DFT results

Zr4SiN2 (space group Cmcm, no. 63), (023)-oriented surface by r²SCAN → surface energy 1.93 J m⁻²
GaNiHf (space group P-62m, no. 189), (11-21)-oriented surface, without spin polarization by r²SCAN → surface energy 1.97 J m⁻²
cinnabar-type HgSe, (11-20)-oriented surface by r2SCAN+rVV10 → surface energy 0.37 J m⁻²
Sc12Al11AsN24 (space group Pm), (10-1) surface by r²SCAN (remark: may be polar) → surface energy 1.77 J m⁻²
CrTa2B2 (space group P4/mbm, no. 127), (310)-oriented surface, without spin polarization by r2SCAN+rVV10 → surface energy 4.28 J m⁻²
Ru2CeCP (space group Cmcm, no. 63), (110)-oriented surface by r2SCAN+rVV10 → surface energy 2.09 J m⁻²
Nb15SiB16 (space group Cmm2, no. 35), (001)-oriented surface by r²SCAN → surface energy 2.91 J m⁻²
chalcopyrite GaAgS2, (101)-oriented surface by r2SCAN+rVV10 → surface energy 0.61 J m⁻²
Al3Ca2Si (space group R-3m, no. 166), (0001)-oriented surface by r²SCAN → surface energy 0.89 J m⁻²
ThMgAu2 (space group Fm-3m), (331) surface by r²SCAN (remark: perhaps lowered by a distortion) → surface energy 1.14 J m⁻²
Ga2SrO4 (space group P2_1/c, no. 14), (10-1)-oriented surface by r²SCAN → surface energy 1.19 J m⁻²
Zr3YO (space group Pm-3m, no. 221), (211)-oriented surface by r²SCAN → surface energy 1.39 J m⁻²
Ga3Ba2Ge (space group Pmm2, no. 25), (012)-oriented surface by r2SCAN+rVV10 → surface energy 0.79 J m⁻²
ZrSiO4 (space group I4_1/amd, no. 141), (100)-oriented surface by r²SCAN → surface energy 1.08 J m⁻²
MgP2 (space group P4_12_12, no. 92), (111)-oriented surface by r²SCAN → surface energy 0.72 J m⁻²
ordered Ga0.25Al0.75N (space group Cm, no. 8), (31-3)-oriented surface by r²SCAN → surface energy 2.37 J m⁻²
Al2MgO4 spinel, (100)-oriented surface by r2SCAN+rVV10 (remark: may be polar) → surface energy 2.65 J m⁻²; vs expt.: Al2MgO4 (spinel, Fd-3m): mean surface energy = 1.8 J/m² (surface enthalpy, derived indirectly, oxide melt solution calorimetry)
Li15Ge4 (space group I-43d, no. 220), (100)-oriented surface by r²SCAN → surface energy 0.75 J m⁻²
Ag23Cu17 (space group P1, no. 1), (001)-oriented surface by RPBE → surface energy 0.72 J m⁻²
SnCdCu2Te3S (space group Cm, no. 8), (001)-oriented surface by r2SCAN+rVV10 → surface energy 0.41 J m⁻²
MgGeTeO6 (space group P312, no. 149), (0001)-oriented surface by r2SCAN+rVV10 → surface energy 1.10 J m⁻²
CuPdCa (space group Imma, no. 74), (031)-oriented surface by r²SCAN → surface energy 1.13 J m⁻²
Ni6Fe5Ge (space group P4/mmm, no. 123), (001)-oriented surface by r²SCAN → surface energy 1.92 J m⁻²
Pt3Sc2Si5 (space group Ibam, no. 72), (121)-oriented surface by r²SCAN → surface energy 1.24 J m⁻²
stannite SnCdCu2Te4, (102)-oriented surface by r2SCAN+rVV10 → surface energy 0.49 J m⁻²
BaIn4 (space group I4/mmm), (103) surface by r²SCAN → surface energy 0.58 J m⁻²
Sc2SbTe (space group P6_3/mmc, no. 194), (10-12)-oriented surface by r2SCAN+rVV10 → surface energy 1.01 J m⁻²
CdC2O2N2H6I2 (space group P-1, no. 2), (10-1)-oriented surface by r2SCAN+rVV10 → surface energy 0.24 J m⁻²
SnAu2Sc2 (space group P4/mbm, no. 127), (221)-oriented surface by r²SCAN → surface energy 1.23 J m⁻²
MnNi3Mg3O8 (space group R-3m, no. 166), (0001)-oriented surface by r2SCAN+U → surface energy 2.16 J m⁻²
Al2Y (space group I4_1/amd, no. 141), (114)-oriented surface by r²SCAN → surface energy 1.26 J m⁻²
ordered Mg0.25Cd0.75S (space group P-43m, no. 215), (110)-oriented surface by r²SCAN → surface energy 0.52 J m⁻²